LaPd2In (space group P6_3/mmc) by DFT-PBE -> density of states within about 0.4 eV of the Fermi level 0.522 states/eV per atom
CaAl2Ge2 (space group P-3m1), (10-11) surface, 9.7 Å film by DFT-PBEsol (remark: doubtful) -> density of states within about 0.2 eV of the Fermi level 0.075 states/eV per atom
ordered Hf0.75Ti0.25N (space group Pmmm), Nb incorporated on the Hf sublattice (Nb_{Hf}) (site 1 of 2), 1 in 12 by DFT-PBEsol -> density of states within about 0.4 eV of the Fermi level 0.328 states/eV per atom
PdAsP (space group Cc) by GW (G₀W₀@PBE) -> calculated band gap 0.75 eV [measured: PdAsP (phase not stated): band gap 0.45 eV]
2H-MoSe2 by r²SCAN+D3(BJ) -> lattice constant a 3.302 Å, lattice constant c 13.00 Å [measured: a = 3.29, c = 12.8 Å (hexagonal)]
Sc2ZnPb (space group P4/mmm), (110) surface plane, 9.8 Å film by DFT-PBE -> work function 3.91 eV
Mg2Cd4Te5S (space group Cm) by DFT-PBEsol (remark: doubtful: it relaxed to a cell whose proportions differ from the given one's by over 8%) -> volume 32.0 Å³/atom
CdSnS2 (space group R3m) by rev-vdW-DF2 -> formation energy -0.41 eV/atom
ordered SnSSe0.5Te0.5 (space group P3m1), Sb incorporated on the Te sublattice (Sb_{Te}), under -0.75% of biaxial strain in the (0001) plane (on the ordered crystal's own axes), 1 in 4 by PBE+D3 -> density of states within about 0.4 eV of the Fermi level 0.287 states/eV per atom
Sn4As3 (space group R-3m), (10-11) surface plane, 7.0 Å film by DFT-PBEsol -> work function 4.39 eV
Nb6PbSn (space group Pm-3), In incorporated on the Sn sublattice (In_{Sn}), 1 in 4 by DFT-PBE (remark: doubtful) -> density of states within about 0.4 eV of the Fermi level 1.104 states/eV per atom
InAg (space group P4/mmm) by DFT-PBE -> density 8.682 g/cm³, mean distance to the nearest neighbour 3.105 Å, mean distance from In to its 12 nearest neighbours 3.111 Å, mean distance from Ag to its 12 nearest neighbours 3.111 Å
LaCo2As2 (space group I4/mmm), (101) surface plane, 11.4 Å film by rSCAN (remark: doubtful) -> work function 4.57 eV
TiRuSi (space group Pnma), (001) surface plane, 3.6 Å film by DFT-PBE -> mean distance to the nearest neighbour 2.432 Å, distance between the film's outermost nuclei 2.351 Å, shortest distance between two atoms 2.388 Å
CsRbSnCl6 (space group F-43m) by DFT-r2SCAN (remark: doubtful) -> hole mass (harmonic mean over directions) 1.737 m_e
Sn5Si3 (space group P-43m) by DFT-PBE -> volume 30.0 Å³/atom
CoNiCuAl3 (space group Amm2) by DFT-r2SCAN -> volume 11.9 Å³/atom
InGaMgO4 (space group R3m), (11-20) surface plane, 8.4 Å film by DFT-PBE -> electron affinity 4.22 eV
ordered In0.5Ga0.25Al0.25P (space group R3m) by AM05 -> calculated widest gap near the Fermi level 0.928 eV, calculated gap between filled and empty levels 0.928 eV [measured: In0.5Ga0.25Al0.25P (alloy, F-43m): band gap 2.25 eV (disordered alloy, at direct-indirect crossover composition)]
Sb2S3, sheet by DFT (LDA) -> electron affinity 4.62 eV
Mg6ZnO7 (space group C2/m) by DFT-HSE06 -> calculated widest gap near the Fermi level 5.565 eV, calculated gap between filled and empty levels 5.565 eV
Na3VO4 (space group I-42m), (100) surface plane, 5.0 Å film by DFT-PBEsol -> ionization potential 4.61 eV
ordered In0.5Ga0.5As (space group Cm), (010) surface plane, 4.2 Å film by DFT (LDA) (remark: doubtful: it includes the strain energy of another functional's geometry) -> surface energy 0.56 J/m2
TaN, (11-20)-oriented film, about 9 Å thick by DFT-HSE06 (remark: doubtful: this k-mesh is coarse for a metal) -> work function 4.57 eV